Formula	Space group	System	Functional	Calculated band gap [eV]
Se3TeZr2	-	two-dimensional structure	DFT-HSE06	0.9
β-platinous iodide	-	-	PBE0@PBE	2.4
As2In5N3	I-4m2	-	HSE03	0.0
LaAu	Cmcm	+4.5% shear strain between [100] and [001]	DFT-PBE	0.0